First-principles data

With DFT-r2SCAN, we obtain for tetragonal Ga$_2$MgS$_4$ in #82 an electronic dielectric constant of 4.83, a vibrational part of the static dielectric constant of 2.91, a refractive index of 2.20, an optical anisotropy Δn of 0.054, a reflectance R (hν < E$_g$) of 0.140 and an electronic part of the polarisability (α$_{el}$) of 20.8 Å³ per formula unit.
Calculations on monoclinic Mg$_5$O$_6$V in #12 with DFT-HSE06 yield an electronic dielectric constant of 3.25, a refractive index of 1.80, an optical anisotropy Δn of 0.001, a reflectance R (hν < E$_g$) of 0.082 and an electronic part of the polarisability (α$_{el}$) of 11.6 Å³ per formula unit.
With DFT-HSE06, we obtain for La2CrSbO7 in Imma an electronic dielectric constant of 4.24, a refractive index of 2.06, an optical anisotropy Δn of 0.046, a reflectance R (hν < E$_g$) of 0.120 and an electronic part of the polarisability (α$_{el}$) of 18.1 Å³ per formula unit.
Calculations on orthorhombic HgMgTe$_2$ in #31 with DFT-HSE06 yield an electronic dielectric constant of 7.34, a refractive index of 2.71, an optical anisotropy Δn of 0.092, a reflectance R (hν < E$_g$) of 0.212 and an electronic part of the polarisability (α$_{el}$) of 22.1 Å³ per formula unit.